DFT results

| compound | space group | functional | result |
|---|---|---|---|
| AlAu$_3$La | No. 194 | r²SCAN | product of resistivity and electron mean free path along the least favourable axis 14.1 ×10⁻¹⁶ Ω m² |
| Br$_3$Ga$_2$Na | No. 139 | r2SCAN+rVV10 | electron effective mass 0.34 mₑ |
| Cl$_4$MnTl | No. 66 | HSE06 | maximum absolute local magnetic moment on Mn (atomic-sphere integration) 3.72 Bohr magnetons |
| Bi$_2$CaLa$_2$ | No. 127 | r2SCAN+rVV10 | number of electrons in occupied 5d states per La atom 2.2; E$_F$-referenced center of mass of the occupied La 5d partial DOS -1.92 eV; number of electrons in occupied 4f states per La atom 0.2; E$_F$-referenced center of mass of the occupied La 4f partial DOS -1.53 eV; number of electrons in occupied 6s states per Bi atom 1.6; E$_F$-referenced center of mass of the occupied Bi 6s partial DOS -10.83 eV |
| AlCoCuSe$_4$ | No. 91 | HSE06 | theoretical band gap 0.00 eV |
| Cs$_2$F$_6$LiY | No. 225 | r²SCAN | electron effective mass 0.49 mₑ |
| As$_3$Ca$_4$La$_2$O$_2$ | No. 139 | r²SCAN | Im ε$_{inter}$ at ħω = 0.5 eV 0.44; Im ε$_{inter}$ at ħω = 0.75 eV 3.4; Im ε$_{inter}$ at ħω = 1 eV 1.4; Im ε$_{inter}$ at ħω = 1.25 eV 0.66; Im ε$_{inter}$ at ħω = 1.5 eV 0.54; Im ε$_{inter}$ at ħω = 2 eV 1.7 |
| LaYZn2Ge2 | P63/mmc | r²SCAN | hyperbolic window width 0.05 eV; average interband ε₂ between 800 and 2500 nm 21 |
| NaNb$_2$O$_8$P | No. 19 | r²SCAN | ⟨q$_{Bader}$⟩(Na) 0.90 e; ⟨q$_{Bader}$⟩(Nb) 2.94 e; ⟨q$_{Bader}$⟩(P) 3.90 e; ⟨q$_{Bader}$⟩(O) -1.34 e |
| Ag$_3$AsF$_8$ | No. 21 | HSE06 | theoretical direct gap E$_g$^dir 3.11 eV; theoretical E$_g$ (with SOC) 3.06 eV |
| AuLa$_3$Zn$_2$ | No. 123 | r²SCAN | density of states at the Fermi energy including spin-orbit interaction 0.77 per eV per atom |
| AuNiScZn | No. 216 | r²SCAN | σ$_{abs}$/V for a small spherical nanoparticle in water at λ = 400–700 nm 26 μm²/μm³; σ$_{abs}$/V for a small spherical nanoparticle in water at λ = 700–1350 nm 4.9 μm²/μm³ |
| LaCe2Pd4Si4 | Immm | r²SCAN | ⟨q$_{Bader}$⟩(La) 1.57 e; ⟨q$_{Bader}$⟩(Ce) 1.60 e; ⟨q$_{Bader}$⟩(Pd) -0.98 e; ⟨q$_{Bader}$⟩(Si) -0.21 e |
| AuMgScSn | No. 47 | r²SCAN | R at λ = 450 nm 55 %; R at λ = 550 nm 55 %; R at λ = 633 nm 54 %; R at λ = 650 nm 54 % |
| Au$_4$MnZn$_7$ | No. 2 | r²SCAN | atomic volume 15.3 Å³ per atom |
| AuBaSSe$_2$Y | No. 63 | r2SCAN+rVV10 | band-gap shift per unit pressure -26.4 meV/GPa; theoretical hydrostatic deformation potential of the gap (dE_g/dlnV) 1.53 eV; bulk modulus of elasticity 57.8 GPa |